Calculated properties

crystal; symmetry; method; mean atomic volume [Å^3/atom]
hexagonal Mo2 Si3 Zr3; #193; PBEsol; 16.6